First-principles data

## Al(110) (Fm-3m)/Ni3N(0001) (P6_322) interface
r2SCAN+rVV10 results
interface separation energy: 3.96 J/m²
shortest nearest-neighbor distance across the interface: 1.83 Å
interfacial contact potential: -1.37 eV